At the SevenNet-0+D3(BJ) (machine-learned potential) level, orthorhombic ordered CsMg0.5Cd0.5AgS2 (No. 21) shows a mean atomic volume of 27.0 Å³ per atom.